Computed values

ZnAl2O4 spinel (Fd-3m) was studied in PBEsol, where its E_form equals -2.70 eV atom⁻¹. As measured, ZnAl2O4 (Fd-3m) has a formation enthalpy of -2071.1 kJ/mol (cubic, 298 K).
ordered Rb0.5Li0.5I (Cmcm, No. 63) was studied in r2SCAN, where its E_form equals -1.68 eV atom⁻¹.
Within LAK, Cu2Be (I4/mmm, No. 139) is found to have an E_form of -0.02 eV atom⁻¹.
Within LDA, PtMo (P4/nmm, No. 129) is found to have an E_form of -0.24 eV atom⁻¹.
Within PET-OMAD-S+D3(BJ) (machine-learned potential), ordered In0.8Ga0.2N (Imm2, No. 44) is found to have an E_form of -0.16 eV atom⁻¹.
AuRbSe (Cmcm, No. 63) was studied in PBEsol (remark: doubtful: it relaxed to a cell whose proportions differ from the given one's by over 8%), where its E_form equals -0.66 eV atom⁻¹.
TiRb2Cl4Br2 (I4/mmm, No. 139) was studied in GAM, where its E_form equals -1.63 eV atom⁻¹.
Within HSE06, Ag2CdZrTe4 (I-42m) is found to have an E_form of -0.51 eV atom⁻¹.
Within r2SCAN+rVV10, Au2Si (Cmcm, No. 63) (remark: doubtful: it includes the strain energy of another functional's geometry) is found to have an E_form of 0.10 eV atom⁻¹.
Within LAK, ordered AgIn0.5Ga0.5Se0.5Te1.5 (P1, No. 1) (remark: doubtful: it includes the strain energy of another functional's geometry) is found to have an E_form of -0.44 eV atom⁻¹.
Within HSE06, ordered PdIn0.5Al0.5 (P4/mmm, No. 123) (remark: doubtful: it includes the strain energy of another functional's geometry) is found to have an E_form of -0.89 eV atom⁻¹.
Within MACE-MPA-0 (machine-learned potential), ZrRuNiZn (F-43m) is found to have an E_form of -0.35 eV atom⁻¹.